We ran RPBE on Pt diffusion along the coincidence interface of Ir(111) with Ti-terminated TiN(111) (matched at 16:13 surface cells, rotated by 13.9°, TiN strained by 0.8% and 0.8%) (remark: the same calculation in r2SCAN missed its lab check; an idealized interface; metastable, as the host can rebuild around the defect) and found that its migration barrier of the pair of substitutional Pt and a vacancy on Ir sites (along [-101]) is 2.21 eV and its migration barrier of the pair of substitutional Pt and a vacancy on Ir sites (along [1-21]) is 2.21 eV.